Simulation summary

1. polar orthorhombic (Pca21) ZrO2 with La on 9.38% of the cation sites and V on 9.38% of the cation sites, stress-free, one quasi-random Zr26La3V3O64 cell: r2SCAN+rVV10 (remark: not checked against measurements; the polar phase is strongly distorted; uncertain, as one strain is very soft) Hill average of the bulk modulus, KH 143 GPa, shear modulus (Voigt–Reuss–Hill average) 62 GPa
2. amorphous In-Zn-O with In:Zn = 1:2, Zn atom (with a share of the trapped electrons; neighbours O at 1.98, 2.01 and 2.04 Å; nearest metal In at 2.56 Å; 1.89 Å from the defect) at an O vacancy holding one H (charge -1; as H on metal; the missing O was bonded to 2 In and 2 Zn; nearest metals Zn at 1.9 Å, In at 1.9 Å, Zn at 2.4 Å, In at 2.6 Å and Zn at 3.0 Å): r2SCAN ΔSCF (remark: not checked against measurements; a learned potential made the glass; it may ionize in a larger cell; metals trap two of the electrons, and in HSE06 such forms are almost never as stable as charge +1; without the cell's charged background, about 0.2 eV higher per unit of positive charge) Zn 2p XPS binding energy shift vs. the mean over Zn atoms in the defect-free film -0.16 eV